Computed values

With RPBE, we obtain for diffusion of the Si vacancy in bulk C11b MoSi2 (remark: not checked against measurements) a barrier to migration of 0.53 eV.

Calculations on Al migration by the vacancy mechanism in MoC [P-6m2] (on Mo's site, paired with a vacancy of Mo) with HSE06 on r2SCAN geometries (remark: not checked against measurements; a hybrid on so coarse a k-mesh is unreliable in a metal; activation energies built on it missed their lab check) yield an in-plane migration barrier, (001) plane of 2.44 eV.

With DFT (PBEsol), we obtain for substitutional Hf on the Al sublattice paired with a single Al vacancy in Al3 Hf1 [I4/mmm] (tetragonal D0_22-ordered, space group I4/mmm (No. 139)) (remark: the same calculation in r2SCAN missed its lab check on diffusion in compounds; its lowest form is Hf vacancy plus 2 × Hf on Al's site) a migration barrier in the basal plane of 1.79 eV, a basal-plane diffusion activation energy Q, E_f + Em, stoichiometric composition at 300 °C of 4.42 eV, an activated-state energy for defect transport parallel to the basal plane, measured from the unreconstructed structure of 1.28 eV, an Em along c of 2.02 eV, an activation energy for diffusion along c (formation + migration), stoichiometric crystal at 300 °C of 4.65 eV and a migration energy along c, referenced to the lowest-energy metastable state on the migration path of 1.52 eV.

With r2SCAN meta-GGA, we obtain for Na migration by the interstitial mechanism in TaSi2 [P6222] (remark: not checked against measurements) a migration energy along [001] of 0.78 eV, a migration barrier in all three dimensions of 1.55 eV and a solution energy at the highest saddle point, relative to bulk Na of 7.53 eV.

With DFT (PBEsol), we obtain for interstitial magnesium (Mg_i) diffusion in 3C-silicon carbide (path: the lowest for long-range travel, charge +2) (remark: not checked against measurements) an activation barrier for hopping of 2.44 eV, a ΔVm (> 0 if the migration barrier rises under compression) of 1.5 Å3, a slope of migration energy vs. tensile biaxial strain in the (001) plane of -27 meV/%, a smallest signed change in migration barrier per unit tensile strain over all orientations, uniaxial stress along [110] of -75 meV/% and a largest (most positive) strain coefficient of the migration energy among orientations, under uniaxial tension along [110] of 46 meV/%.

With r2SCAN meta-GGA, we obtain for the Si adatom on Si-terminated fluorite CoSi2(311) (ideal cut, lowest-energy termination) (remark: this method missed its lab check on pure metals' adatoms; this ideal face wouldn't be stable in equilibrium) a migration energy along [0-11] of 0.79 eV and an Em (⊥ [0-11]) of 1.04 eV.

With DFT (PBEsol), we obtain for diffusion of the Ti vacancy along the Σ5 (310)[001] symmetric tilt grain boundary in rock-salt TiN (remark: not checked against measurements) a migration energy along [001] of 3.22 eV, a migration energy along [1-30] of 2.34 eV, a lowest-direction migration energy relative to bulk of -1.67 eV and a migration barrier in the easiest direction minus the bulk's, plus the segregation energy of -2.01 eV.

Calculations on diffusion of the Al self-interstitial in bulk CsCl-type RhAl with DFT (PBEsol) (remark: not checked against measurements) yield a barrier to migration of 0.19 eV.

With r2SCAN meta-GGA, we obtain for the Ir adatom on fcc Ir(311) (in a larger cell of 165 sites, ideal cut) (remark: this method missed its lab check; uses lower magnetic states in which it wasn't relaxed) a migration energy along [0-11] of 1.04 eV and an Em (⊥ [0-11]) of 1.62 eV.

Calculations on a vacant Al site on the (111) surface of cubic L12 Al3Sc with mixed Al/Sc termination (unreconstructed surface) with RPBE (remark: the same calculation in r2SCAN missed its lab check on pure metals' adatoms) yield a saddle-point energy for migration relative to the initial site of 1.14 eV and a total activation energy of diffusion (E_form + E_mig), stoichiometric crystal at 300 °C of 2.11 eV.

Calculations on interstitial boron (B_i) diffusion in disilicon dinitride oxide [Cmc21] (path: the lowest for long-range travel within one plane, charge -1) with HSE06 hybrid DFT (remark: not checked against measurements) yield an activation barrier for hopping of 3.42 eV, a ΔVm (> 0 if the migration barrier rises under compression) of -2.7 Å3, a slope of migration energy vs. tensile biaxial strain in the (001) plane of 138 meV/% and a change in migration barrier per unit tensile strain, uniaxial stress along [100] of 39 meV/%.

Calculations on the Si vacancy on Si-terminated C49 HfSi2(021) (top atoms shifted to the lowest form found in the cut's own cell) with RPBE (remark: the same calculation in r2SCAN missed its lab check on pure metals' adatoms; a lower path may exist; uses lower magnetic states in which it wasn't relaxed) yield an Em (⊥ [100]) of 1.80 eV and an activation energy Q for diffusion transverse to [100], formation plus migration, at exact stoichiometry and 300 °C of 2.81 eV.